First-principles data

Cu2MoPt9 in P4/mmm | r²SCAN | elastic stiffness C11 347 GPa | elastic stiffness C12 213 GPa | elastic stiffness C13 214 GPa | elastic stiffness C33 345 GPa | elastic stiffness C44 109 GPa | elastic stiffness C66 116 GPa
B4WY in Pbam | r²SCAN | elastic stiffness C44 215 GPa | elastic stiffness C55 212 GPa | elastic stiffness C66 220 GPa
C15 Ni2Pr | r²SCAN | elastic stiffness C11 159 GPa | elastic stiffness C12 95.0 GPa | elastic stiffness C44 42.6 GPa
SrMgCoF6 in P-31c | r2SCAN+U | elastic stiffness C11 120 GPa | elastic stiffness C12 62.4 GPa | elastic stiffness C13 57.9 GPa | elastic stiffness C33 86.7 GPa | elastic stiffness C44 41.7 GPa | elastic stiffness C15 13.4 GPa